First-principles data

1. amorphous SiO2 with 4.1 OH per nm², reaction O-H* + Hf(NMe2)4 → O-Hf(NMe2)3* + HNMe2 (Hf(NMe2)4 = tetrakis(dimethylamido)hafnium) at a full inhibitor layer of trimethoxy(propyl)silane (bound by Si(nPr)(OMe)3 + H* → SiC5H13O2* + CH4O; 2.8 per nm²), less one molecule per cell,, 1.45 nm² cell, gas at 10 Pa: transition-state theory on optB88-vdW//r2SCAN+rVV10 (remark: not checked against measurements; one patch of a glass that a learned potential made; the slab has a lower form; with estimated vibrations) Arrhenius E_a of the reaction from the adsorbed state at 250 °C 0.02 eV, log k (base 10, k in s⁻¹) for the surface reaction from the adsorbed state at 250 °C 10.8, log10 k_r (reverse reaction, k_r in s⁻¹) at 250 °C 4.2, Arrhenius activation energy for desorption of the gaseous product at 250 °C 0.72 eV, 250 °C desorption rate constant of the gaseous product, as log10(k/s⁻¹) 8.9, log10 of the reaction probability at 250 °C 0.0